gaseous Zr(OMe)3(OSiMe3)⁻, doublet, anion of: trimethoxo(trimethylsiloxo)zirconium / ωB97X-D3(BJ) (remark: the ion is at best metastable) / highest Hirshfeld spin population on one methoxo ligand 0.06 / Hirshfeld spin population on the trimethylsiloxo ligand 0.05